Simulation summary

With PET-OMat-S (machine-learned potential), we obtain for cubic Hf₄Pt₇Ge₆ [Im3̄m, #229] (pressurized to 2.5 GPa) a volume of 16.8 Å³ per atom.